Simulation summary

La3AuAl3Si2 (No. 189) was studied in rMGGAC, where its near-Fermi-level density of states (DOS, window half-width ≈ 0.4 eV) equals 0.416 states/eV per atom.

Within LDA, Ni4Ag3In3 (P-3m1) is found to have a near-Fermi-level density of states (DOS, window half-width ≈ 0.4 eV) of 0.589 states/eV per atom.

A V_Mo^0 center in Ti2MoAl5 (No. 123) (supercell size: 32 atoms) was studied in rev-vdW-DF2, where its near-Fermi-level density of states (DOS, window half-width ≈ 0.4 eV) equals 0.662 states/eV per atom.

Pd2Au7CuSn6 (No. 6) was studied in optB88-vdW, where its near-Fermi-level density of states (DOS, window half-width ≈ 0.4 eV) equals 0.362 states/eV per atom.

Within PBEsol+SOC, Ni3In (Pm-3m) is found to have a near-Fermi-level density of states (DOS, window half-width ≈ 0.4 eV) of 1.178 states/eV per atom, a highest spin moment of any atom of 0.228 μB and a maximum absolute site-resolved orbital moment m_orb of 0.018 μB.

A neutral Ba interstitial in Ba2TiNbO6 (Fm-3m) (30-atom cell) was studied in r2SCAN, where its near-Fermi-level density of states (DOS, window half-width ≈ 0.4 eV) equals 0.244 states/eV per atom.

Within PBEsol, Sr substituting for La in orthorhombic LaTiO3 (Pnma) (1 in 8) is found to have a near-Fermi-level density of states (DOS, window half-width ≈ 0.4 eV) of 0.432 states/eV per atom.

A Ni_Ag center in B11 TiAg (No. 129) (dopant: Ni, 6.25%) was studied in HSEsol, where its near-Fermi-level density of states (DOS, window half-width ≈ 0.4 eV) equals 0.300 states/eV per atom.

Within rMS-RPBEl, VMoC (No. 156) is found to have a near-Fermi-level density of states (DOS, window half-width ≈ 0.4 eV) of 0.490 states/eV per atom.

TiNbMo6 (P4/mmm) was studied in v2-sregTM, where its near-Fermi-level density of states (DOS, window half-width ≈ 0.4 eV) equals 0.650 states/eV per atom.

Within AM05, Ca3Rh8In (No. 160) is found to have a near-Fermi-level density of states (DOS, window half-width ≈ 0.4 eV) of 1.083 states/eV per atom.

Within HSE06, an In_Sb center in Ba6PtSb2 (No. 157) (1 in every 6 substituted) is found to have a near-Fermi-level density of states (DOS, window half-width ≈ 0.4 eV) of 0.695 states/eV per atom.

Within HSE06, a Hf_Ti center in L21 TiNi2Sn (1 in every 8 substituted) is found to have a near-Fermi-level density of states (DOS, window half-width ≈ 0.4 eV) of 0.383 states/eV per atom.

A Cr_Rh^0 center (next to 2 Cr and 10 Rh) in CrRh8 (No. 139) (supercell size: 27 atoms) was studied in r2SCAN, where its near-Fermi-level density of states (DOS, window half-width ≈ 0.4 eV) equals 1.027 states/eV per atom, its spin polarisation near the Fermi level equals 16.41 %, its total spin moment per cell equals 2.438 μB and its highest spin moment of any atom equals 2.586 μB.

A N_C^0 center in Hf4CN3 (No. 123) (supercell size: 32 atoms) was studied in HSEsol, where its near-Fermi-level density of states (DOS, window half-width ≈ 0.4 eV) equals 0.229 states/eV per atom.

A Mo_Mn center (14-fold site) in ThMn12 (No. 139) (1 in every 24 substituted) was studied in r2SCAN (remark: doubtful), where its near-Fermi-level density of states (DOS, window half-width ≈ 0.4 eV) equals 0.809 states/eV per atom, its spin polarisation near the Fermi level equals 5.44 %, its total spin moment per cell equals 11.73 μB and its highest spin moment of any atom equals 3.884 μB.